{"compound": "Sr2CdBr6", "space_group": "P21/c", "method": "HSE06 hybrid DFT", "theoretical minimum direct band gap [eV]": 4.67}
{"compound": "O8Sr6Zr", "space_group": "Fm-3m", "method": "HSE06 hybrid DFT", "formation energy from the elements [eV atom⁻¹]": -2.97}
{"compound": "HgSnAs2", "space_group": "I-42d", "method": "r2SCAN+rVV10", "bulk modulus K [GPa]": 58}
{"compound": "Al2GdNi", "space_group": "Cmcm", "method": "r2SCAN meta-GGA", "volume per atom [Å^3/atom]": 18.0}